Simulation summary

We ran DFT-r2SCAN on MnInGaAlO6 in P31m, no. 157 and found that its gain of the lowest order found, collinear or not, over the try's own is 20.0 meV per magnetic atom, its gain of a non-collinear order with the crystal held is 24.0 meV per magnetic atom, its angle between the nearest spins that lie on no one line is 120 °, its gain of a non-collinear order over the lowest collinear one is 20.0 meV per magnetic atom, its gain of a non-coplanar order over the lowest flat or collinear one is 0.0 meV per magnetic atom and its lead of the lowest order, collinear or not, over parallel spins is 183 meV per magnetic atom. We ran r2SCAN+U on Cu9Mg8Fe3Sb4O27 in Cm, no. 8 and found that its gain of the lowest order found, collinear or not, over the try's own is 11.2 meV per magnetic atom, its gain of a non-collinear order with the crystal held is 12.1 meV per magnetic atom, its angle between the nearest spins that lie on no one line is 144 °, its gain of a non-collinear order over the lowest collinear one is 11.2 meV per magnetic atom, its gain of a non-coplanar order over the lowest flat or collinear one is 0.0 meV per magnetic atom and its lead of the lowest order, collinear or not, over parallel spins is 218 meV per magnetic atom. When lithium molybdenum oxide (LiMoO2) in R-3m, no. 166 is calculated with r2SCAN+U, the gain of the lowest order found, collinear or not, over the try's own is 0.0 meV per magnetic atom, the gain of a non-collinear order with the crystal held is 13.8 meV per magnetic atom, the gain of a non-collinear order over the lowest collinear one is 0.0 meV per magnetic atom, the gain of a non-coplanar order over the lowest flat or collinear one is 0.0 meV per magnetic atom, the lead of the lowest order, collinear or not, over parallel spins is 228 meV per magnetic atom and the magnetisation with spins free to turn is 0.00 T. We ran r2SCAN+U on magnesium titanium vanadium oxide (MgTi3V9O16) in R-3m, no. 166 and found that its gain of the lowest order found, collinear or not, over the try's own is 12.4 meV per magnetic atom, its gain of a non-collinear order with the crystal held is 17.6 meV per magnetic atom, its angle between the nearest spins that lie on no one line is 120 °, its gain of a non-collinear order over the lowest collinear one is 12.4 meV per magnetic atom, its gain of a non-coplanar order over the lowest flat or collinear one is 0.0 meV per magnetic atom and its lead of the lowest order, collinear or not, over parallel spins is 228 meV per magnetic atom. We ran DFT-r2SCAN on strontium iron ruthenium oxide (Sr2FeRuO6) in Fm-3m, no. 225 and found that its gain of the lowest order found, collinear or not, over the try's own is 22.8 meV per magnetic atom, its gain of a non-collinear order with the crystal held is 0.0 meV per magnetic atom, its gain of a non-collinear order over the lowest collinear one is 0.0 meV per magnetic atom, its gain of a non-coplanar order over the lowest flat or collinear one is 0.0 meV per magnetic atom, its lead of the lowest order, collinear or not, over parallel spins is 115 meV per magnetic atom and its magnetisation with spins free to turn is 0.00 T. We ran r2SCAN+U+rVV10 on iron(III) oxide-hydroxide in R3m, no. 160 and found that its gain of the lowest order found, collinear or not, over the try's own is 1.5 meV per magnetic atom, its gain of a non-collinear order with the crystal held is 3.3 meV per magnetic atom, its angle between the nearest spins that lie on no one line is 120 °, its gain of a non-collinear order over the lowest collinear one is 1.5 meV per magnetic atom, its gain of a non-coplanar order over the lowest flat or collinear one is 0.0 meV per magnetic atom and its lead of the lowest order, collinear or not, over parallel spins is 38 meV per magnetic atom. We ran r2SCAN+U on Cu3SiO4 in I-42m and found that its gain of the lowest order found, collinear or not, over the try's own is 0.0 meV per magnetic atom, its gain of a non-collinear order with the crystal held is 0.0 meV per magnetic atom, its gain of a non-collinear order over the lowest collinear one is 0.0 meV per magnetic atom, its gain of a non-coplanar order over the lowest flat or collinear one is 0.0 meV per magnetic atom, its lead of the lowest order, collinear or not, over parallel spins is 4 meV per magnetic atom and its magnetisation with spins free to turn is 0.00 T. When Bi5Mn7O18 in P-1 is calculated with DFT-r2SCAN, the gain of the lowest order found, collinear or not, over the try's own is 3.8 meV per magnetic atom, the gain of a non-collinear order with the crystal held is 1.6 meV per magnetic atom, the gain of a non-collinear order over the lowest collinear one is 3.8 meV per magnetic atom and the lead of the lowest order, collinear or not, over parallel spins is 26 meV per magnetic atom. We ran r2SCAN+U on copper iron rhodium oxide (Cu2FeRh3O7) in R3m, no. 160 and found that its gain of the lowest order found, collinear or not, over the try's own is 24.2 meV per magnetic atom, its gain of a non-collinear order with the crystal held is 24.6 meV per magnetic atom, its angle between the nearest spins that lie on no one line is 120 °, its gain of a non-collinear order over the lowest collinear one is 21.1 meV per magnetic atom, its gain of a non-coplanar order over the lowest flat or collinear one is 0.0 meV per magnetic atom and its magnetisation with spins free to turn is 0.00 T. We ran r2SCAN+U on NaLi2MnAl3O7 in R3m and found that its gain of the lowest order found, collinear or not, over the try's own is 38.3 meV per magnetic atom, its gain of a non-collinear order with the crystal held is 59.1 meV per magnetic atom, its angle between the nearest spins that lie on no one line is 120 °, its gain of a non-collinear order over the lowest collinear one is 38.3 meV per magnetic atom, its gain of a non-coplanar order over the lowest flat or collinear one is 0.0 meV per magnetic atom and its lead of the lowest order, collinear or not, over parallel spins is 450 meV per magnetic atom. When manganese sulfide (Mn3S4) in C2/m, no. 12 is calculated with r2SCAN+rVV10, the gain of the lowest order found, collinear or not, over the try's own is 0.0 meV per magnetic atom, the gain of a non-collinear order with the crystal held is 0.0 meV per magnetic atom, the gain of a non-collinear order over the lowest collinear one is 0.0 meV per magnetic atom, the gain of a non-coplanar order over the lowest flat or collinear one is 0.0 meV per magnetic atom, the magnetisation with spins free to turn is 0.00 T and the net moment per magnetic atom with spins free to turn is 0.00 μB. We ran r2SCAN+U on FeRhO3 in P63/mmc and found that its gain of the lowest order found, collinear or not, over the try's own is 17.8 meV per magnetic atom, its gain of a non-collinear order with the crystal held is 22.4 meV per magnetic atom, its angle between the nearest spins that lie on no one line is 120 °, its gain of a non-collinear order over the lowest collinear one is 17.8 meV per magnetic atom, its gain of a non-coplanar order over the lowest flat or collinear one is 0.0 meV per magnetic atom and its lead of the lowest order, collinear or not, over parallel spins is 282 meV per magnetic atom. We ran r2SCAN+U on copper manganese oxide (Cu3MnO4) in Cc, no. 9 and found that its gain of the lowest order found, collinear or not, over the try's own is 0.0 meV per magnetic atom, its gain of a non-collinear order with the crystal held is 0.0 meV per magnetic atom, its gain of a non-collinear order over the lowest collinear one is 0.0 meV per magnetic atom, its gain of a non-coplanar order over the lowest flat or collinear one is 0.0 meV per magnetic atom, its lead of the lowest order, collinear or not, over parallel spins is 44 meV per magnetic atom and its magnetisation with spins free to turn is 0.00 T. We ran DFT-r2SCAN on copper manganese selenide (Cu2Mn3Se4) in P-43m, no. 215 and found that its gain of the lowest order found, collinear or not, over the try's own is 11.6 meV per magnetic atom, its gain of a non-collinear order with the crystal held is 11.2 meV per magnetic atom, its angle between the nearest spins that lie on no one line is 120 °, its gain of a non-collinear order over the lowest collinear one is 10.1 meV per magnetic atom, its gain of a non-coplanar order over the lowest flat or collinear one is 0.0 meV per magnetic atom and its lead of the lowest order, collinear or not, over parallel spins is 137 meV per magnetic atom. We ran r2SCAN+U on Li2CuFeRh4O9 in R3m and found that its gain of the lowest order found, collinear or not, over the try's own is 21.3 meV per magnetic atom, its gain of a non-collinear order with the crystal held is 25.8 meV per magnetic atom, its angle between the nearest spins that lie on no one line is 120 °, its gain of a non-collinear order over the lowest collinear one is 21.3 meV per magnetic atom, its gain of a non-coplanar order over the lowest flat or collinear one is 0.0 meV per magnetic atom and its magnetisation with spins free to turn is 0.00 T. We ran r2SCAN+U on cesium lanthanum iron oxide (CsLaFe12O20) in F23, no. 196 and found that its gain of the lowest order found, collinear or not, over the try's own is 9.3 meV per magnetic atom, its gain of a non-collinear order with the crystal held is 13.2 meV per magnetic atom, its angle between the nearest spins that lie on no one line is 121 °, its gain of a non-collinear order over the lowest collinear one is 9.3 meV per magnetic atom, its gain of a non-coplanar order over the lowest flat or collinear one is 4.8 meV per magnetic atom and its lead of the lowest order, collinear or not, over parallel spins is 310 meV per magnetic atom. When Sr8ScAl3Ru4O24 in Pm-3m, no. 221 is calculated with DFT-r2SCAN, the gain of the lowest order found, collinear or not, over the try's own is 9.3 meV per magnetic atom, the gain of a non-collinear order with the crystal held is 5.3 meV per magnetic atom, the angle between the nearest spins that lie on no one line is 111 °, the gain of a non-collinear order over the lowest collinear one is 5.3 meV per magnetic atom, the gain of a non-coplanar order over the lowest flat or collinear one is 1.5 meV per magnetic atom and the lead of the lowest order, collinear or not, over parallel spins is 91 meV per magnetic atom. We ran r2SCAN+U on Mn2Sc2SiF6 in Fd-3m, no. 227 and found that its gain of the lowest order found, collinear or not, over the try's own is 0.0 meV per magnetic atom, its gain of a non-collinear order with the crystal held is 0.0 meV per magnetic atom, its gain of a non-collinear order over the lowest collinear one is 0.0 meV per magnetic atom, its gain of a non-coplanar order over the lowest flat or collinear one is 0.0 meV per magnetic atom, its lead of the lowest order, collinear or not, over parallel spins is 0.0 meV per magnetic atom and its magnetisation with spins free to turn is 0.66 T. We ran DFT-r2SCAN on lanthanum rhenium oxide (La2Re2O7) in Fd-3m, no. 227 and found that its gain of the lowest order found, collinear or not, over the try's own is 0.0 meV per magnetic atom, its gain of a non-collinear order with the crystal held is 0.0 meV per magnetic atom, its gain of a non-collinear order over the lowest collinear one is 0.0 meV per magnetic atom, its gain of a non-coplanar order over the lowest flat or collinear one is 0.0 meV per magnetic atom, its lead of the lowest order, collinear or not, over parallel spins is 111 meV per magnetic atom and its magnetisation with spins free to turn is 0.00 T. We ran r2SCAN+U on Cu3FeGa2Rh2O9 in P-6m2, no. 187 and found that its gain of the lowest order found, collinear or not, over the try's own is 22.5 meV per magnetic atom, its gain of a non-collinear order with the crystal held is 27.0 meV per magnetic atom, its angle between the nearest spins that lie on no one line is 120 °, its gain of a non-collinear order over the lowest collinear one is 22.5 meV per magnetic atom, its gain of a non-coplanar order over the lowest flat or collinear one is 0.0 meV per magnetic atom and its magnetisation with spins free to turn is 0.00 T. We ran r2SCAN+U on Li4Mn8Fe3AlO16 in P-4m2, no. 115 and found that its gain of the lowest order found, collinear or not, over the try's own is 17.1 meV per magnetic atom, its gain of a non-collinear order with the crystal held is 15.0 meV per magnetic atom, its angle between the nearest spins that lie on no one line is 123 °, its gain of a non-collinear order over the lowest collinear one is 17.1 meV per magnetic atom, its gain of a non-coplanar order over the lowest flat or collinear one is 0.0 meV per magnetic atom and its lead of the lowest order, collinear or not, over parallel spins is 215 meV per magnetic atom. We ran DFT-r2SCAN on lithium copper manganese selenide (LiCuMnSe2) in P3m1, no. 156 and found that its gain of the lowest order found, collinear or not, over the try's own is 12.2 meV per magnetic atom, its gain of a non-collinear order with the crystal held is 13.2 meV per magnetic atom, its angle between the nearest spins that lie on no one line is 120 °, its gain of a non-collinear order over the lowest collinear one is 12.2 meV per magnetic atom, its gain of a non-coplanar order over the lowest flat or collinear one is 0.0 meV per magnetic atom and its lead of the lowest order, collinear or not, over parallel spins is 119 meV per magnetic atom. We ran r2SCAN+U+rVV10 on hexagonal FeInO3 and found that its gain of the lowest order found, collinear or not, over the try's own is 12.4 meV per magnetic atom, its gain of a non-collinear order with the crystal held is 16.4 meV per magnetic atom, its angle between the nearest spins that lie on no one line is 120 °, its gain of a non-collinear order over the lowest collinear one is 12.4 meV per magnetic atom, its gain of a non-coplanar order over the lowest flat or collinear one is 0.0 meV per magnetic atom and its lead of the lowest order, collinear or not, over parallel spins is 207 meV per magnetic atom. When calcium copper rhenium oxide (CaCu3Re4O12) in Im-3, no. 204 is calculated with r2SCAN+U, the gain of the lowest order found, collinear or not, over the try's own is 0.0 meV per magnetic atom, the gain of a non-collinear order with the crystal held is 0.0 meV per magnetic atom, the gain of a non-collinear order over the lowest collinear one is 0.0 meV per magnetic atom, the gain of a non-coplanar order over the lowest flat or collinear one is 0.0 meV per magnetic atom, the lead of the lowest order, collinear or not, over parallel spins is 152 meV per magnetic atom and the magnetisation with spins free to turn is 0.00 T. When sodium cuprate(III) in R-3m, no. 166 is calculated with r2SCAN+U, the gain of the lowest order found, collinear or not, over the try's own is 0.0 meV per magnetic atom, the gain of a non-collinear order with the crystal held is 0.0 meV per magnetic atom, the gain of a non-collinear order over the lowest collinear one is 0.0 meV per magnetic atom, the gain of a non-coplanar order over the lowest flat or collinear one is 0.0 meV per magnetic atom, the lead of the lowest order, collinear or not, over parallel spins is 2 meV per magnetic atom and the magnetisation with spins free to turn is 0.00 T. When copper cadmium technetium oxide (Cu3CdTc4O12) in Im-3, no. 204 is calculated with r2SCAN+U, the gain of the lowest order found, collinear or not, over the try's own is 10.3 meV per magnetic atom, the gain of a non-collinear order with the crystal held is 14.4 meV per magnetic atom, the angle between the nearest spins that lie on no one line is 113 °, the gain of a non-collinear order over the lowest collinear one is 10.3 meV per magnetic atom, the gain of a non-coplanar order over the lowest flat or collinear one is 0.0 meV per magnetic atom and the magnetisation with spins free to turn is 0.09 T. We ran r2SCAN+U on CaCu3HfTc3O12 in R-3, no. 148 and found that its gain of the lowest order found, collinear or not, over the try's own is 13.4 meV per magnetic atom, its gain of a non-collinear order with the crystal held is 11.2 meV per magnetic atom, its angle between the nearest spins that lie on no one line is 130 °, its gain of a non-collinear order over the lowest collinear one is 13.4 meV per magnetic atom, its gain of a non-coplanar order over the lowest flat or collinear one is 0.0 meV per magnetic atom and its magnetisation with spins free to turn is 0.15 T. We ran r2SCAN+U+rVV10 on CaCu2MnTc4O12 in Immm and found that its gain of the lowest order found, collinear or not, over the try's own is 9.8 meV per magnetic atom, its gain of a non-collinear order with the crystal held is 6.3 meV per magnetic atom, its angle between the nearest spins that lie on no one line is 113 °, its gain of a non-collinear order over the lowest collinear one is 9.8 meV per magnetic atom, its gain of a non-coplanar order over the lowest flat or collinear one is 0.0 meV per magnetic atom and its lead of the lowest order, collinear or not, over parallel spins is 199 meV per magnetic atom. When copper molybdenum oxide (Cu2MoO5) in C2/m, no. 12 is calculated with r2SCAN+U, the gain of the lowest order found, collinear or not, over the try's own is 1.0 meV per magnetic atom, the gain of a non-collinear order with the crystal held is 0.0 meV per magnetic atom, the gain of a non-collinear order over the lowest collinear one is 0.0 meV per magnetic atom, the gain of a non-coplanar order over the lowest flat or collinear one is 0.0 meV per magnetic atom, the lead of the lowest order, collinear or not, over parallel spins is 7 meV per magnetic atom and the magnetisation with spins free to turn is 0.00 T. When copper manganese rhodium oxide (Cu3MnRh4O9) in P-6m2, no. 187 is calculated with r2SCAN+U, the gain of the lowest order found, collinear or not, over the try's own is 30.4 meV per magnetic atom, the gain of a non-collinear order with the crystal held is 21.9 meV per magnetic atom, the angle between the nearest spins that lie on no one line is 120 °, the gain of a non-collinear order over the lowest collinear one is 20.9 meV per magnetic atom, the gain of a non-coplanar order over the lowest flat or collinear one is 0.0 meV per magnetic atom and the magnetisation with spins free to turn is 0.00 T. When Fe4O5 in Cmcm is calculated with r2SCAN+U, the gain of the lowest order found, collinear or not, over the try's own is 0.0 meV per magnetic atom, the gain of a non-collinear order with the crystal held is 0.0 meV per magnetic atom, the gain of a non-collinear order over the lowest collinear one is 0.0 meV per magnetic atom, the gain of a non-coplanar order over the lowest flat or collinear one is 0.0 meV per magnetic atom, the lead of the lowest order, collinear or not, over parallel spins is 86 meV per magnetic atom and the magnetisation with spins free to turn is 0.00 T. When potassium silver tin fluoride (K4Ag3SnF14) in R-3m, no. 166 is calculated with DFT-r2SCAN, the gain of the lowest order found, collinear or not, over the try's own is 0.0 meV per magnetic atom, the gain of a non-collinear order with the crystal held is 6.7 meV per magnetic atom, the gain of a non-collinear order over the lowest collinear one is 0.0 meV per magnetic atom, the gain of a non-coplanar order over the lowest flat or collinear one is 0.0 meV per magnetic atom, the lead of the lowest order, collinear or not, over parallel spins is 57 meV per magnetic atom and the magnetisation with spins free to turn is 0.00 T.